First-principles data

Q: What does r2SCAN meta-GGA give for ordered W0.875Mo0.125 (space group P-4m2) (+2% axial strain along [110] at fixed cross-section)?
A: The mean nearest-neighbor separation is 2.615 Å, the shortest Mo–neighbor distance in the first coordination shell is 2.521 Å and the d_max from Mo to its first coordination shell is 3.145 Å.

Q: What does rev-vdW-DF2 give for ordered SnS0.5Se0.5 (space group Amm2) (in the Pb2SSe lattice)?
A: The mean nearest-neighbor separation is 2.660 Å and the average distance from the Sn site to its 5 nearest neighbors is 2.970 Å.

Task: estimate the GGA-PBEsol result for hafnia (space group Pa-3) (remark: doubtful).
Answer: mean nearest-neighbor separation 2.093 Å, lattice parameter a 5.127 Å and average distance from the Hf site to its 6 nearest neighbors 2.093 Å

Q: What does GGA-PBEsol give for ordered Sn0.4Ge0.3Si0.3 (space group R3m) (strained +1.8% in shear between [11-20] and [0001])?
A: The mean nearest-neighbor separation is 2.524 Å, the shortest Si–neighbor distance in the first coordination shell is 2.350 Å and the d_max from Si to its first coordination shell is 2.584 Å.

Task: estimate the GGA-PBEsol result for corundum vanadium(III) oxide (strained +1.5% in shear between [11-20] and [1-100]).
Answer: mean nearest-neighbor separation 1.946 Å, shortest V–neighbor distance in the first coordination shell 1.945 Å and d_max from V to its first coordination shell 2.018 Å

Task: estimate the GGA-PBE result for LaPb2TaO6 (space group R-3) (strained +1.2% in shear between [11-20] and [0001]).
Answer: mean nearest-neighbor separation 2.170 Å, shortest Ta–neighbor distance in the first coordination shell 2.015 Å and d_max from Ta to its first coordination shell 2.023 Å

Q: What does GGA-PBEsol give for a sheet of ZrSnS4 (+1% biaxial strain in its plane)?
A: The mean nearest-neighbor separation is 2.554 Å, the thickness between the outermost atoms is 2.893 Å, the shortest Zr–neighbor distance in the first coordination shell is 2.550 Å and the d_max from Zr to its first coordination shell is 2.614 Å.

Task: estimate the GGA-PBE result for sodium yttrium oxide (space group I4_1/amd) (in the NaLuO2 lattice).
Answer: mean nearest-neighbor separation 2.268 Å and average distance from the Y site to its 6 nearest neighbors 2.274 Å